ScPt2Zn (space group P6_3/mmc); HSE06; electronic density of states near the Fermi level (within about 0.4 eV) 0.336 states/eV per atom
Ti8Al2C3N3 (space group P3m1), Nb-on-Ti substitution (site 4 of 8), 4.17% Nb doping; HSE06; electronic density of states near the Fermi level (within about 0.4 eV) 0.311 states/eV per atom
FeNiGe (space group P-62m); HSE06; electronic density of states near the Fermi level (within about 0.4 eV) 0.288 states/eV per atom; DOS spin polarization near EF -12.89 %; maximum site-projected spin moment 3.096 μB
Cu2Al3 (space group P-3m1), Bi-on-Al substitution (11-fold site), on 1 of 18 sublattice sites; LDA; electronic density of states near the Fermi level (within about 0.4 eV) 0.291 states/eV per atom
Ca2Co2SiN (space group Immm); PBEsol; electronic density of states near the Fermi level (within about 0.4 eV) 0.514 states/eV per atom
NbTi2Mo2S10 (space group Cm); r2SCAN+D3(BJ); electronic density of states near the Fermi level (within about 0.4 eV) 0.471 states/eV per atom
Sc2Te (space group I4/mmm), Y-on-Sc substitution (5-fold site), on 1 of 20 sublattice sites; r²SCAN; electronic density of states near the Fermi level (within about 0.4 eV) 0.850 states/eV per atom
PuAl3 (space group R-3m), In-on-Al substitution (site 1 of 2), 11.1% In doping; HSEsol (remark: not the ground state); electronic density of states near the Fermi level (within about 0.4 eV) 0.327 states/eV per atom; DOS spin polarization near EF -2.06 %; net spin magnetization integrated over the cell 15.39 μB; maximum site-projected spin moment 4.772 μB
CuAl2Se4 (space group P-42m), neutral vacancy on the Al sublattice, 28-atom supercell; MS-PBEl (remark: doubtful: the average over energy may be far from the value at the Fermi level itself, and can even change the other way); electronic density of states near the Fermi level (within about 0.4 eV) 0.433 states/eV per atom
WC-type molybdenum monocarbide; r2SCAN+rVV10; electronic density of states near the Fermi level (within about 0.4 eV) 0.212 states/eV per atom
CaNi2Ga2 (space group I4/mmm), neutral vacancy on the Ca sublattice, 25-atom supercell; HSE06; electronic density of states near the Fermi level (within about 0.4 eV) 0.421 states/eV per atom
HfTiV8Si6 (space group C2), neutral antisite Hf on the vanadium sublattice, 32-atom supercell; r2SCAN+D3(BJ)-ATM; electronic density of states near the Fermi level (within about 0.4 eV) 0.713 states/eV per atom
MgY2Al (space group P4/mmm), Sn-on-Al substitution, on 1 of 8 sublattice sites; r2SCAN+SOC; electronic density of states near the Fermi level (within about 0.4 eV) 0.628 states/eV per atom
Sc2TiPt9 (space group P4/mmm); LDA; electronic density of states near the Fermi level (within about 0.4 eV) 0.520 states/eV per atom
Y4BiAs2Se (space group P2/m); rev-vdW-DF2; electronic density of states near the Fermi level (within about 0.4 eV) 0.275 states/eV per atom
MnWN2 (space group P6_3/mmc); r²SCAN; electronic density of states near the Fermi level (within about 0.4 eV) 0.200 states/eV per atom; DOS spin polarization near EF -9.08 %; maximum site-projected spin moment 4.242 μB
Ti2AlC MAX phase, Au-on-Ti substitution, on 1 of 16 sublattice sites; PBEsol; electronic density of states near the Fermi level (within about 0.4 eV) 0.487 states/eV per atom
Pt2PdGe (space group Fmmm), Ag-on-Pt substitution (13-fold site), on 1 of 16 sublattice sites; HSE06; electronic density of states near the Fermi level (within about 0.4 eV) 0.206 states/eV per atom
VPt4S3Se7 (space group Cm), Bi-on-Pt substitution (site 4 of 4), 12.5% Bi doping; rVV10 (remark: doubtful: the cells may differ in a second way, such as a distortion that only some of them made, so their differences needn't come from the stated change); electronic density of states near the Fermi level (within about 0.4 eV) 0.336 states/eV per atom; DOS spin polarization near EF 30.72 %; net spin magnetization integrated over the cell 2.638 μB; maximum site-projected spin moment 1.371 μB
Fe2TlS2 (space group I4/mmm); HSE06; electronic density of states near the Fermi level (within about 0.4 eV) 0.269 states/eV per atom
Ag5In4 (space group P-1), neutral antisite Ag on the In sublattice (next to 9 Ag and 3 In), 36-atom supercell; SOGGA; electronic density of states near the Fermi level (within about 0.4 eV) 0.332 states/eV per atom
MgRh2PtB (space group P4/mmm), neutral Rh vacancy, 30-atom cell; r2SCAN+D3(BJ); electronic density of states near the Fermi level (within about 0.4 eV) 0.571 states/eV per atom
RuIn3 (space group Pnma); vdW-DF2; electronic density of states near the Fermi level (within about 0.4 eV) 0.394 states/eV per atom
HfNb2VN4 (space group P3m1); PBEsol; electronic density of states near the Fermi level (within about 0.4 eV) 0.322 states/eV per atom